Q: What does PBEsol give for AlBP2 (space group P3m1) (+3% uniaxial strain along [1-100])?
A: The lattice constant a is 3.560 Å, the lattice constant c is 5.966 Å, the density is 2.576 g/cm³, the mean distance to the nearest neighbour is 2.083 Å, the shortest distance from B to its first shell of neighbours is 1.978 Å and the longest distance from B to its first shell of neighbours is 2.166 Å.

When CdSe (sphalerite, F-43m) at ambient pressure is measured, a = 6.084 Å. When CdSe (zincblende, F-43m) at ambient pressure is measured, the density is 5.74 g/cm³ (300 K).
Q: What does PBEsol give for zinc-blende CdSe (space group F-43m) (at 4 GPa)?
A: The lattice constant a is 5.950 Å, the density is 6.034 g/cm³, the mean distance to the nearest neighbour is 2.577 Å, the shortest distance from Se to its first shell of neighbours is 2.577 Å, the longest distance from Se to its first shell of neighbours is 2.577 Å and the change in volume is -6.357 %.